Crystal	Space group	Case	Functional	Minimum S–C interatomic distance in charge state -1 [Å]	Distance of the S atom from the lattice site, charge -1 [Å]
Si$_2$CN$_4$ (silicon carbodiimide nitride)	Aea2	S substituting for N (SN), 8b site, CN = 1 (C), d$_{avg}$ = 1.21 Å	HSE06 hybrid DFT	1.80	0.40